Computed values

Compound	Space group	Case	Theory	Remark	Result
Si2CGe	Pmc21, No. 26	-1% isotropic strain within the (100) plane	GFN1-xTB (tight binding)	-	energy relative to the unstrained cell 2.697 meV/atom; mean in-plane stress, positive in tension -2.689 GPa
NaAu2PO4	I-42m, No. 121	-	GGA-PBEsol	-	reflectance at 589 nm 18.73 %; refractive index at 589 nm 2.396; extinction coefficient at 589 nm 0.510; refractive index at 193 nm 1.715; extinction coefficient at 193 nm 0.767
Ag2CdSiSe3Te	Cm	at 0.5 GPa	HSE	-	volume 27 Å³ per atom
Co4AsP3O4	Cm, No. 8	-	PET-MAD-S 1.6 (machine-learned potential)	-	lowest optical phonon at the zone centre (negative if imaginary) 161.5 cm⁻¹
BaNbS3	Pm-3m, No. 221	+1.5% isotropic strain within the (001) plane	HSE12s	-	calculated band gap 0.0 eV
CrTa4NbC6	P2/m	-	GGA-PBEsol	-	bulk modulus 315 GPa
Ba2SrTi3O9	Cm, No. 8	-	SevenNet-l3i5 (machine-learned potential)	-	bulk modulus 102 GPa
germanium carbide	P3m1, No. 156	at a pressure of 20 GPa	PET-OMat-S (machine-learned potential)	-	lowest optical phonon at the zone centre (negative if imaginary) 99.30 cm⁻¹
PdPt2Sb2	R-3m	+2% uniaxial strain along [11-20], other dimensions held	SevenNet-0 (machine-learned potential)	-	energy relative to the unstrained cell 3.188 meV/atom; uniaxial stress, positive in tension 2.455 GPa
Ta4Co7Ag	R-3m	-3% uniaxial strain along [1-100], other dimensions held	GGA-PBEsol	-	magnetic moment 0.0 μB per atom
MoAg4	I4/m	-	EAM (force field)	-	volume 17 Å³ per atom
Fe2AuCo2NiGa2	P-4m2, No. 115	-	r²SCAN	doubtful: it relaxed to a cell whose proportions differ from the given one's by over 8%	transverse speed of sound in a polycrystal 2.423 km/s; elastic Debye temperature 347.0 K
Co4Al3Ga	P4/mmm	at 10 GPa	PBEsol+DMFT	-	largest lasting moment of a d shell in the paramagnet 0.147 μB; largest instantaneous moment of a d shell 1.322 μB; mass enhancement of the quasiparticles 1.367
ErNiAs	F-43m, No. 216	-	GGA-PBEsol	-	lowest optical phonon at the zone centre (negative if imaginary) 164.3 cm⁻¹
Rb3CoH6	Fm-3m, No. 225	-1.2% isotropic strain within the (111) plane	r²SCAN	-	electron effective mass 0.73 electron masses
NbMoTe4	P-3m1, No. 164	-	HSE	-	calculated band gap 0.0 eV